Simulation summary

Nb (Im-3m), in shear on (123) along [-1-11], other stresses relaxed; r²SCAN; distance between the Nb-Nb neighbours that the load stretches most (at 0% shear strain): 3.303 Å; distance between the Nb-Nb neighbours that the load stretches most (at 1.4% shear strain): 3.310 Å